First-principles data

| Formula | Functional | Remark | Relaxed-ion A/C of the interface [m²/F] | Static EOT adder with relaxed ions [Å] |
|---|---|---|---|---|
| NiAl(110) covered by PbZrO₃(001) (distorted by relaxation) | r2SCAN+rVV10 | it rests on a soft mode; an idealized interface; this method failed its lab check | 0.5 | 0.2 |
| NiSi(001) covered by ScAlN₂(010) | r2SCAN+rVV10 | carriers leaked into the film; an idealized interface; this method failed its lab check | -0.2 | -0.1 |
| P63/mmc BN(0001) on Fm-3m NiSi2(111) | r2SCAN+rVV10 | an idealized interface; this method failed its lab check | 3.3 | 1.1 |
| RuAl(110) covered by Y₂O₃(110) | r2SCAN+rVV10 | an idealized interface; this method failed its lab check | 0.0 | 0.0 |
| IrO₂(110) covered by MgO(100) | r2SCAN+rVV10 | an idealized interface; this method failed its lab check | -3.6 | -1.2 |
| Ge(001) covered by epitaxial SrHfO₃, with 6 added O atoms | r2SCAN+rVV10 | an idealized interface; not checked against measurements | 5.7 | 2.0 |
| WN(0001) covered by monoclinic HfZrO₄(10-2) | r2SCAN+rVV10 | an idealized interface; this method failed its lab check | -0.1 | 0.0 |
| Ru(0001) covered by Ca(OH)₂(0001) | r2SCAN+rVV10 | an idealized interface; this method failed its lab check | -11.3 | -3.9 |
| NiAl(111) covered by trigonal La₂O₃(0001) | r2SCAN+rVV10 | an idealized interface; this method failed its lab check | 0.3 | 0.1 |
| Mo₂N(101) covered by monoclinic HfZrO₄(10-2), which rearranged | r2SCAN+rVV10 | an idealized interface; this method failed its lab check | 0.0 | 0.0 |
| RuAl(110) covered by Mg(OH)₂(0001) | r2SCAN+rVV10 | an idealized interface; this method failed its lab check | -9.1 | -3.1 |
| TiAl(110) covered by cubic C(100), which rearranged | r2SCAN+rVV10 | an idealized interface; this method failed its lab check | -2.2 | -0.7 |
| IrO₂(100) covered by YF₃(010) | r2SCAN+rVV10 | an idealized interface; this method failed its lab check | 1.0 | 0.4 |
| Nb(110) covered by Y₂SiO₅(20-1) | r2SCAN+rVV10 | an idealized interface; this method failed its lab check | -0.6 | -0.2 |
| WSi₂(101) covered by LaOCl(001) | r2SCAN+rVV10 | an idealized interface; this method failed its lab check | 4.4 | 1.5 |
| WN(10-12) covered by tetragonal HfO₂(001), which rearranged | r2SCAN+rVV10 | an idealized interface; this method failed its lab check | 0.0 | 0.0 |